Calculated properties

rhombohedral Lu6WO12 in R-3, Nb incorporated on the Lu sublattice
functional: the study of a defect in HSE06 (with r²SCAN's lattice and size correction)
donor ionisation energy EC − ED calculated with HSE06: 0.12 eV
HSE06 depth of the defect's deepest level from the nearer band edge: 1.18 eV

AgPS in Pnma, interstitial Mg
functional: the study of a defect in HSE06 (in r²SCAN's lattice)
donor ionisation energy EC − ED calculated with HSE06: 0.40 eV
HSE06 depth of the defect's deepest level from the nearer band edge: 0.40 eV